crystal & space group & case & functional & remark & result \\
\hline
LaRu2GeSi & I4mm & on the lattice of LaCo2GeSi & PBEsol+DMFT & - & largest lasting moment of a d shell in the paramagnet 0.099 μB; largest instantaneous moment of a d shell 1.459 μB; mass enhancement of the quasiparticles 1.119 \\
NiFe5 & P4/mmm, #123 & ε_[001] = +1.5%, uniaxial & PBEsol+DMFT & not the ground state & largest lasting moment of a d shell in the paramagnet 1.944 μB; largest instantaneous moment of a d shell 2.454 μB \\
B2 AlCo & - & - & PBEsol+DMFT & - & largest lasting moment of a d shell in the paramagnet 0.153 μB; largest instantaneous moment of a d shell 1.313 μB; mass enhancement of the quasiparticles 1.377 \\
Ni5Sc & F-43m, #216 & - & PBEsol+DMFT & - & largest lasting moment of a d shell in the paramagnet 0.494 μB; largest instantaneous moment of a d shell 1.034 μB; mass enhancement of the quasiparticles 1.876 \\
SnFeSi & I4/mmm, #139 & - & PBEsol+DMFT & - & largest lasting moment of a d shell in the paramagnet 0.514 μB; largest instantaneous moment of a d shell 1.722 μB; mass enhancement of the quasiparticles 1.696 \\
AlNi2Pd & P4/mmm, #123 & -1.5% uniaxial deformation along [001], cell otherwise fixed & PBEsol+DMFT & - & largest lasting moment of a d shell in the paramagnet 0.219 μB; largest instantaneous moment of a d shell 1.004 μB; mass enhancement of the quasiparticles 1.818 \\
InAgNi2 & P4/mmm, #123 & - & PBEsol+DMFT & - & largest lasting moment of a d shell in the paramagnet 0.082 μB; largest instantaneous moment of a d shell 0.968 μB; mass enhancement of the quasiparticles 1.457 \\
Ti3MgN & Pm-3m, #221 & - & PBEsol+DMFT & - & largest lasting moment of a d shell in the paramagnet 0.170 μB; largest instantaneous moment of a d shell 1.654 μB; mass enhancement of the quasiparticles 1.272 \\